amorphous InGaZnO4, Ga atom (bonded to 4 O; 3.67 Å from the defect) at interstitial H (charge -1; as H on metal; nearest metals Zn at 1.7 Å, Zn at 1.8 Å, Ga at 3.0 Å, Ga at 3.0 Å and Zn at 3.2 Å) by r2SCAN meta-GGA (remark: such values missed their lab check; a learned potential made the glass; usually not the lowest form at this charge) → ⁷¹Ga QCC (C_Q) -11.9 MHz, quadrupolar asymmetry parameter η_Q 0.18